Computed values

ZrTiS4 (space group P-3m1), -0.75% biaxial strain in the (0001) plane / PET-OMAD-S+D3(BJ) (machine-learned potential) / strain energy Es: 1.024 meV atom⁻¹ / average in-plane stress (σxx + σyy)/2 (tensile > 0): -1.188 GPa
Hf3ScZr (space group Cm) / r2SCAN / average DOS within approximately ±0.4 eV of the Fermi level: 1.339 states/eV per atom / highest Γ-point phonon frequency of the simulation cell: 201.2 cm^-1 / mixing energy relative to ScZr4 and ScHf4 in the I4/m structure: 0.290 meV atom⁻¹
zinc-blende MgSe (space group F-43m), +0.75% biaxial strain in the (111) plane / PBEsol+D3 / strain energy Es: 0.725 meV atom⁻¹ / average in-plane stress (σxx + σyy)/2 (tensile > 0): 0.591 GPa
LiNbO3-type MgO3Si / PBEsol / bulk modulus B0: 233 GPa; vs experiment: MgO3Si (bridgmanite (perovskite)): bulk modulus 253 GPa (polycrystal, 298 K, adiabatic, Brillouin scattering)